Computed values

Compound & Space group & System & Method & Remark & Result \\
\hline
cubic diamond (carbon) & - & divacancy ($\mathrm{V_{C}}$–$\mathrm{V_{C}}$), charge -1, spin 1/2, about Cs symmetry, nucleus: C with 3 C at 1.50 Å, with the most spin, mean of 2 alike & r2SCAN on HSE06 geometries & may be spin-contaminated; in a test radical the isotropic part was over 25% off the all-electron value & isotropic ¹³C hyperfine coupling a 299 MHz; axial ¹³C hyperfine coupling b (A∥ = a + 2b) 54.9 MHz \\
the gas-phase oxidative addition Ir(C2H4)(acac) + CH4 → IrH(C2H4)(acac)(CH3) & - & acac: acetylacetonate & PW6B95-D3(BJ)//ωB97X-D3(BJ) & the same calculation in ωB97M-V missed its lab check on transition metals' reaction enthalpies & reaction enthalpy at 298 K -81.7 kJ/mol \\
reconstructed F-terminated a-Al$_{2}$O$_{3}$ surface & - & recoil ejection of AlF from the surface, kick along the outward normal to the group AlF as a whole with ligands that it shared with its neighbours, which has 4 Al-O, 1 Al-F and 1 F-Al bonds to the surface and whose Al lies 2.99 Å below the highest atom, 1.11 nm² cell at 0 K, one trajectory after a recoil of 21.05 eV & r2SCAN molecular dynamics & a learned potential made the glass & gain in potential energy (at 5.82 fs) 1.81 eV; gain in potential energy (at 12.01 fs) 4.57 eV; gain in potential energy (at 17.57 fs) 6.50 eV; gain in potential energy (at 24.92 fs) 8.61 eV; gain in potential energy (at 33.44 fs) 10.26 eV; gain in potential energy (at 44.22 fs) 11.99 eV \\
β-gallium sesquioxide & C2/m & C–Ca defect pair ($\mathrm{C_{O}}$–$\mathrm{Ca_{Ga}}$), charge 0, spin 1/2, on the O site with 3 Ga at a mean 1.91 Å and the Ga site with 6 O at a mean 2.00 Å, about C1 symmetry, nucleus: O with 1 C at 1.42 Å and 2 Ga at 1.91 to 2.18 Å, 1.42 Å from the atom with the most spin & DD-PBE0 on HSE06 geometries & - & isotropic ¹⁷O hyperfine coupling a -17.7 MHz; axial ¹⁷O hyperfine coupling b (A∥ = a + 2b) -23.5 MHz; quadrupole coupling eQVzz/h of ¹⁷O -7.49 MHz; net spin on the atom (in its Voronoi cell) 0.129 electrons \\
amorphous In-Ga-Zn-O (In:Ga:Zn = 3:1:2) & - & In atom (bonded to 6 O; 3.49 Å from the defect) at an O vacancy with one H 3.6 Å away (charge -1; as H on metal; the missing O was bonded to 3 In and 1 Ga; the metals nearest to the vacant site are Zn at 1.5 Å, Ga at 1.6 Å, In at 2.5 Å, Zn at 2.8 Å and Zn at 3.5 Å) & HSE06 on r2SCAN geometries & such values missed their lab check, which had only other elements; a learned potential made the glass; it may ionize in a larger cell; metals trap two of the electrons, and in HSE06 such forms are almost never as stable as charge +1 & quadrupole coupling C_Q of ¹¹⁵In -396 MHz \\
initially bare rutile GeO2(110), after replacing 5.6 O per nm² by 2 Cl each & - & 1.07 nm² cell & r2SCAN+rVV10 & a rebuilt layer, which a real surface needn't reach; sensitive to the slab's thickness & mean Bader charge before the modification (surface Ge bonded to 1 Cl of the added atoms) 2.56 e; mean Bader charge after the modification (surface Ge bonded to 1 Cl of the added atoms) 2.37 e; mean length of the intact back bonds to O before the modification (surface Ge bonded to 1 Cl of the added atoms) 1.977 Å; mean length of the intact back bonds to O after the modification (surface Ge bonded to 1 Cl of the added atoms) 1.757 Å \\
SiH$_{2}$I$_{2}$ adsorbed on a CoSi$_{2}$(111) slab, Si-terminated and precovered with 3.4 EtCp per nm² & - & 1.49 nm² cell & RPBE//rev-vdW-DF2 & the same calculation in rev-vdW-DF2 missed its lab check on clean surfaces; the layer has a lower arrangement that the search missed; the clean surface's cell may differ in width & change in adsorption energy from the clean surface (positive if weaker) 0.08 eV \\
clean NiSi(010) (Pnma setting, b the shortest axis) & - & C atom (bonded to H, C and N, and to Ni of the surface) of intact adsorbed pyrrole, coverage 0.89 per nm² & RPBE ΔSCF on r2SCAN+rVV10 geometries & not checked against measurements; the thin slab distorts; the surface is metastable, as it has a lower form & core-level C 1s binding-energy shift (relative to C bonded to H, N and C in gaseous pyrrole, after adding the adsorbate-free surface's work function) -0.71 eV \\
hydroxylated wurtzite ZnO (10$\bar{1}$0) with terminal OH, bridging OH and H$_{2}$O densities of 3.0, 3.0 and 3.0 nm⁻² respectively & - & reaction O-H* + AlCl3 → O-AlCl2* + HCl (first ligand exchange), 1.34 nm² cell & transition-state theory on r2SCAN+rVV10 & this method missed its lab check on barriers; other bonds change too; the products lie above the transition state & log10 of the rate constant of crossing the barrier in s⁻¹ (from an intermediate, 100 °C) 4.8; log10 of the rate constant of crossing the barrier in s⁻¹ (from an intermediate, 200 °C) 6.6; log10 of the rate constant of crossing the barrier in s⁻¹ (from an intermediate, 300 °C) 7.9; log10 of the rate constant of crossing the barrier in s⁻¹ (from an intermediate, 400 °C) 8.7 \\
aqueous [V(C2H6O7P2)(H2O)4]⁺ & - & octahedral, triplet, ligand bound by 2 phosphoryl O, protonated at alcohol O and phosphoryl O ×2; ligand, in any protonation state: 1-hydroxyethane-1,1-diphosphonate & B3LYP-D4/C-PCM with no outer waters & - & O-H bond length of the most positive H 0.972 Å; zero-point energy 548.4 kJ/mol; coordination number of V 6 \\
gas-phase conversion of IrF$_{6}$ to Ir(PH$_{2}$)F$_{5}$ via protonolysis by PH$_{3}$ with release of HF & - & - & r2SCAN-D4//ωB97X-D3(BJ) & the same calculation in ωB97M-V missed its lab check on activation energies; strong spin-orbit coupling is left out & transition-state enthalpy at 298 K (relative to the separated reactants, quartet path, step 1 of 2) 13.1 kJ/mol \\
2H-WS$_{2}$ (space group P63/mmc) with F replacing 1% of the S atoms (3.7×10²⁰ cm⁻³) & - & bulk layered crystal, periodic array of neutral dopants, at the undoped r2SCAN+rVV10 lattice, site symmetry m, no spin-orbit coupling & TASK on r2SCAN+rVV10 geometries & not checked against measurements; another form is close in energy, and other methods may prefer it; one dopant per cell can't show mixed charge states & number of free carriers per dopant in the host's bands 0.00 \\
gaseous MnCp(CO)2(PF3)⁻ & - & doublet, anion of: dicarbonyl(cyclopentadienyl)(trifluorophosphine)manganese & ωB97X-D3(BJ) & - & Hirshfeld charge on the Mn atom -0.07 e; Hirshfeld charge on the cyclopentadienyl ligand -0.30 e; Hirshfeld charge on each carbonyl ligand -0.21 e; Hirshfeld charge on the trifluorophosphine ligand -0.21 e; Hirshfeld spin population on the Mn atom 0.93; Hirshfeld spin population on the cyclopentadienyl ligand 0.14 \\
cubic yttrium sesquioxide & Ia$\bar{3}$ & Si–H defect pair ($\mathrm{Si_{Y}}$–$\mathrm{H_{i}}$), charge 0, C3 symmetry, local vibrational mode: the highest of 4, mainly a stretch of Si-H & RPBE at r2SCAN's lattice & the structure may be metastable in r2SCAN & harmonic wavenumber 2297 cm-1 \\
amorphous In-Ga-Zn-O (In:Ga:Zn = 1:4:1) & - & O atom (bonded to 2 Ga and 2 Zn; to 1 Ga and 2 Zn without the defect; 3.75 Å from the defect) at an O vacancy holding one H (charge +1; as H on metal; the missing O was bonded to 1 In, 1 Ga and 1 Zn; nearest metals Ga at 2.1 Å, Zn at 2.1 Å, In at 2.7 Å, Ga at 2.7 Å and Zn at 3.1 Å) & HSE06 on r2SCAN geometries & such values missed their lab check; a learned potential made the glass; the sign means little, as η is near 1 & quadrupole coupling C_Q of ¹⁷O -2.95 MHz \\
lone Zr adatom at a step of Pt(100) whose edge runs along a close-packed row & - & - & RPBE & the same calculation in r2SCAN+rVV10 missed its lab check on barriers; the adatom is metastable, as it's lower once it enters or rearranges the surface & hopping barrier on the upper terrace 1.331 eV; hopping barrier along the step's foot 0.777 eV; barrier for descending the step by a hop, from its upper edge 1.610 eV; Ehrlich-Schwoebel barrier by a hop (descent saddle less terrace saddle) 0.588 eV; barrier for descending the step by exchange, from its upper edge 0.363 eV; Ehrlich-Schwoebel barrier by exchange (descent saddle less terrace saddle) -0.659 eV \\
elementary step Ti(CH$_{3}$)Cl* ⟶ TiCl* + CH$_{3}$* on Al$_{3}$Ti(110) (Al termination) precovered with 5.7 Al(CH$_{3}$)/nm² & - & 1.4 nm² cell & RPBE//rev-vdW-DF2 & the layer rearranges into a lower form than its reference; the layer has a lower arrangement that the search missed; the saddle has no imaginary mode on a rigid slab; the search may have missed a lower arrangement of the layer & reverse activation barrier from the separately adsorbed products 0.75 eV \\
GaAs(100)-(2×2), ending in As dimers with one H each & - & C atom (in C5H16NSi, which has no bond to the surface; bonded to 3 H and Si; C-Si 1.86 Å) of reacted SiMe3(NMe2) (turned into C5H16NSi (with H from the slab, with no bond to the surface)), coverage 0.78 per nm² & HSE06 ΔSCF on r2SCAN+rVV10 geometries & its lab check passed, but had no case like this; other products may be lower & core-level C 1s binding energy (from the vacuum level of the adsorbate-free surface, calibrated to one measured line) 290.90 eV \\
ordered In$_{0.5}$Ga$_{0.5}$As & - & As PKA, CuAu-ordered zinc blende structure, bonded to 2 Ga and 2 In, 144-atom cell at 0 K, kicked along [1 -0.15 -0.7], 42° from pointing at a bonded neighbour, on a line that passes 1.1 Å from the As atom 4.2 Å ahead & r2SCAN molecular dynamics & - & greatest kinetic energy of any other atom (after a recoil of 6.91 eV) 1.7 eV; greatest kinetic energy of any other atom (after a recoil of 8.29 eV) 2.1 eV; greatest kinetic energy of any other atom (after a recoil of 9.95 eV) 1.6 eV; greatest kinetic energy of any other atom (after a recoil of 11.9 eV) 1.6 eV; greatest kinetic energy of any other atom (after a recoil of 14.3 eV) 1.7 eV; greatest kinetic energy of any other atom (after a recoil of 15.7 eV) 1.8 eV \\
Ge (germanium) & - & As–H defect pair ($\mathrm{As_{Ge}}$–$\mathrm{H_{i}}$), at the measured lattice, charge 0, C3v symmetry & DFT-r2SCAN & the cell may be too small & bond length H-Ge (at the defect, 64-site cell, one k-point) 1.598 Å; net spin moment 0 μB \\
cassiterite (tin(IV) oxide) & - & substitutional Au on the Sn site ($\mathrm{Au_{Sn}}$), charge 0, spin 1/2, about C2h symmetry, nucleus: O with 2 Sn at 2.01 to 2.02 Å and 1 Au at 2.20 Å, 2.2 Å from the atom with the most spin, mean of 2 alike & r2SCAN on HSE06 geometries & - & quadrupole coupling eQVzz/h of ¹⁷O 7.53 MHz; net spin on the atom (in its Voronoi cell) 0.213 electrons \\
H interstitial near where Al$_{2}$SiO$_{5}$ meets the (0001) face of GaN & - & 3.3 Å into the amorphous Al2SiO5 from interface 2, the N face, (000-1), of GaN against Al2SiO5, bonded to 1 O at charge +1, bonded to 2 Al at charge -1 & DFT-HSE06 & one site in one model & net spin moment (charge state +1) 0.00 μB; length of the H atom's shortest bond, to O (charge state +1) 0.979 Å; intrinsic atomic orbital (IAO) charge of the H atom (charge state +1) 0.41 e \\
the transition state in the aqueous oxidation of the Ge-Si bond of GeH(SiH3)2-SiH3 (a cluster model of SiGe) by peracetic acid & - & 3 further explicit waters, etchant at 1 mol/L, one-step oxidation; at this point: Ge-O forms, Si-O forms, Ge-Si breaks, O-O breaks and 4 H transfers & B3LYP-D4/C-PCM & - & Ge-Si distance (bond to the leaving group) 2.497 Å; magnitude of the imaginary frequency 454 cm-1; Ge-O distance (forming bond) 2.672 Å; angle between the forming bond and the bond to the leaving group 41 degrees \\
C-type scandium sesquioxide & - & Ga interstitial migration, path: the lowest for long-range travel, charge +3 & DFT-PBEsol & not checked against measurements & lowest principal value of the saddle's elastic dipole less the ground state's orientation average (positive if it expands the crystal) -1.5 eV; middle principal value of the saddle's elastic dipole less the ground state's orientation average (positive if it expands the crystal) 9.1 eV; highest principal value of the saddle's elastic dipole less the ground state's orientation average (positive if it expands the crystal) 12.7 eV \\
Cu (copper) & Fm$\bar{3}$m & Ni_Cu-C_i pair, 108-site supercell, 3.13 Å apart, sharing 3 host neighbours, C beside 6 Cu & RPBE on rescaled r2SCAN geometries & not checked against measurements; may not be converged with the k-mesh & binding energy (positive if they attract) -0.042 eV \\
BH$_{3}$* + F* → BH$_{2}$* + HF* over Mo(321) at an F precoverage of 10.8 per nm² & - & 1.11 nm² cell & harmonic transition-state theory on r2SCAN+rVV10//rev-vdW-DF2 & the same calculation in rev-vdW-DF2 missed its lab check on clean surfaces' barriers & log10 of the backward rate constant in s⁻¹ (300 °C, per site at unit coverages) 9.4 \\
In4AsP3 & P-43m & interstitial K, an ordered alloy, with the pure elements as reservoirs & DFT-HSE06 & a lower state may be missing; not checked against measurements & formation energy with Fermi level in mid gap 1.46 eV; most stable charge with Fermi level in mid gap 1 e; formation energy with Fermi level at valence band top (charge +1) 0.89 eV \\
bare TiN(100) & - & surface Ti atom (bonded to H and 5 N; 0.1 Å above the adsorbate-free surface's top heavy atom) beside reacted HI (split into I (on Ti) and H (on Ti)), coverage 0.86 per nm² & RPBE ΔSCF on r2SCAN+rVV10 geometries & its lab check passed, but had no case like this; other products may be lower & core-level Ti 2p3/2 binding-energy shift (relative to the substrate's own line) 0.18 eV \\
a-In-Ga-O (cation ratio In:Ga = 1:1) & - & defect-free & r2SCAN with semicore states & such values missed their lab check, which had only other elements; a learned potential made the glass & mean size of the quadrupole coupling C_Q of ¹¹⁵In (mean over 8 quenched samples) 233 MHz; mean size of the quadrupole coupling C_Q of ¹¹⁵In (lowest of 8 quenched samples) 211 MHz; mean size of the quadrupole coupling C_Q of ¹¹⁵In (highest of 8 quenched samples) 249 MHz; scatter (1σ) of the mean size of the quadrupole coupling C_Q of ¹¹⁵In (over 8 quenched samples) 11 MHz \\
reaction Mo(N(CH3)2)4* → Mo(N(CH3)2)3* + N(CH3)2* on Si-terminated tetragonal MoSi2(112) precovered with 4.8 CH3 per nm² & - & 1.65 nm² cell & harmonic transition-state theory on optB88-vdW//rev-vdW-DF2 & the same calculation in rev-vdW-DF2 missed its lab check on clean surfaces' barriers; the surface itself rearranges; the layer rearranges into a higher form than its reference, and a lower one may exist; DFT didn't follow the whole path; may be too fast, as any rise to the separated fragments isn't counted & log10 of the forward rate constant in s⁻¹ (200 °C) -15.6; log10 of the forward rate constant in s⁻¹ (300 °C) -11.3; log10 of the forward rate constant in s⁻¹ (400 °C) -8.3; log10 of the reaction probability per collision from the gas (300 °C, if the layer doesn't block it) -21.9 \\
4H-SiC & P63mc & Al on C's site, 4H polytype, charge -1, on the C site with 4 Si at 1.89 Å & DFT-r2SCAN & such values missed their lab check; metastable, as the same atoms form a lower defect & initial-state C 1s binding-energy shift from the perfect crystal (mean over 9 atoms 3.2 Å from the defect's centre, the lower in value of 2 sorts there) -0.41 eV; initial-state C 1s binding-energy shift from the perfect crystal (one atom 3.2 Å from the defect's centre, the higher in value of 2 sorts there) -0.35 eV \\
a shorted capacitor of polar (Pca21) HfO2 (001) between Ti-ended TiN(111) electrodes & - & 10 cation planes thick, rock-salt TiN strained to fit the film, abrupt single-domain model, polarization counted from cubic fluorite, planes counted from the interface that the polarization points away from & r2SCAN+rVV10 & not checked against measurements & density of states at the Fermi level in cation plane 7 0.00011 per eV per cation; density of states at the Fermi level in cation plane 8 0.0015 per eV per cation; density of states at the Fermi level in cation plane 9 0.019 per eV per cation; density of states at the Fermi level in cation plane 10 0.29 per eV per cation \\